DFT results

[r2SCAN] Zr2MnGa (space group P4/mmm): σ_abs/V for a small spherical nanoparticle in water at λ = 400–700 nm = 15 μm²/μm³, σ_abs/V for a small spherical nanoparticle in water at λ = 700–1350 nm = 4.0 μm²/μm³
[r2SCAN] CaNi2Zn4 (space group I4/mmm): σ_abs/V for a small spherical nanoparticle in water at λ = 400–700 nm = 18 μm²/μm³, σ_abs/V for a small spherical nanoparticle in water at λ = 700–1350 nm = 6.2 μm²/μm³
[r2SCAN] Ti2NbGa4 (space group I4/mmm): σ_abs/V for a small spherical nanoparticle in water at λ = 400–700 nm = 12 μm²/μm³, σ_abs/V for a small spherical nanoparticle in water at λ = 700–1350 nm = 5.0 μm²/μm³
[r2SCAN] Ta2V3Pt (space group P6_3/mmc): σ_abs/V for a small spherical nanoparticle in water at λ = 400–700 nm = 11 μm²/μm³, σ_abs/V for a small spherical nanoparticle in water at λ = 700–1350 nm = 3.7 μm²/μm³